WC predicts that BaZnO2 (Cmcm) (-1.5% biaxial strain in the (001) plane, other dimensions held) has a strain energy of 6.452 meV per atom and an average in-plane stress (σ_xx + σ_yy)/2 (tensile > 0) of -4.572 GPa.
DFT (r2SCAN) predicts that ordered In0.6Ga0.4As (R3m) (under biaxial strain of -1.5% in the (0001) plane) has a strain energy of 4.941 meV per atom and an average in-plane stress (σ_xx + σ_yy)/2 (tensile > 0) of -2.065 GPa.
DFT (PBEsol) predicts that indium disilicate (C2/m) (uniaxial strain ∥ [010]: -0.8%) has a strain energy of 0.308 meV per atom and a longitudinal stress in uniaxial tension (+) or compression (−) of -1.021 GPa.
CHGNet 0.3.0 (machine-learned potential) predicts that PbSnTe2 (R3m) (uniaxial strain ∥ [1-100]: -1.2%) has a strain energy of -0.688 meV per atom and a longitudinal stress in uniaxial tension (+) or compression (−) of -0.118 GPa.
PET-OMAD-S+D3(BJ) (machine-learned potential) predicts that In2AlP2As (I-4m2) (under biaxial strain of +1.6% in the (001) plane) has a strain energy of 3.033 meV per atom and an average in-plane stress (σ_xx + σ_yy)/2 (tensile > 0) of 1.266 GPa.
r²SCAN+D3(BJ) gives In4Se3S (R3m) (+1% uniaxial strain along [11-20], other dimensions held) a strain energy of 0.647 meV per atom and a longitudinal stress in uniaxial tension (+) or compression (−) of 0.715 GPa.
DFT (PBEsol) gives LiLuC2O6 (R-3) (+0.8% uniaxial strain along [0001]) a strain energy of 0.160 meV per atom and a longitudinal stress in uniaxial tension (+) or compression (−) of 0.616 GPa.
DFT (r2SCAN) gives Cu2Ga2STe3 (C2) (+3.6% shear strain between [100] and [010]) a strain energy of 4.255 meV per atom and a shearing stress of 1.521 GPa.
PET-OMAD-S (machine-learned potential) gives ordered Mg0.5Hg0.5S (P3m1) (uniaxial strain ∥ [1-100]: +2.25%) a strain energy of 1.676 meV per atom and a longitudinal stress in uniaxial tension (+) or compression (−) of 1.018 GPa.
MACE-MPA-0 (machine-learned potential) gives CdHgSeTe (Pm) (uniaxial strain ∥ [001]: +1.6%) a strain energy of 0.977 meV per atom and a longitudinal stress in uniaxial tension (+) or compression (−) of 0.579 GPa.
DFT (r2SCAN) predicts that Ca2Sn3O8 (C2/m) (uniaxial strain ∥ [010]: +2%) has a strain energy of 3.030 meV per atom and a longitudinal stress in uniaxial tension (+) or compression (−) of 3.474 GPa.
r²SCAN+D3(BJ) gives Sn3S2Se4 (P-3m1) (under biaxial strain of +1.5% in the (0001) plane) a strain energy of 4.764 meV per atom and an average in-plane stress (σ_xx + σ_yy)/2 (tensile > 0) of 1.969 GPa.
rVV10 predicts that beryllium selenide (P4/nmm) (uniaxial strain ∥ [100]: +0.5%) has a strain energy of 0.161 meV per atom and a longitudinal stress in uniaxial tension (+) or compression (−) of 0.583 GPa.
DFT (PBEsol) gives CsH2I (Pmmn) (under biaxial strain of +0.8% in the (001) plane) a strain energy of 0.204 meV per atom and an average in-plane stress (σ_xx + σ_yy)/2 (tensile > 0) of 0.135 GPa.
SCAN+rVV10 gives AcHgO6I (P312) (-3% biaxial strain in the (0001) plane) a strain energy of 19.08 meV per atom and an average in-plane stress (σ_xx + σ_yy)/2 (tensile > 0) of -6.457 GPa.
optPBE-vdW gives InGa3P3Sb (P3m1) (under biaxial strain of -1.6% in the (11-20) plane) a strain energy of 5.060 meV per atom and an average in-plane stress (σ_xx + σ_yy)/2 (tensile > 0) of -2.043 GPa.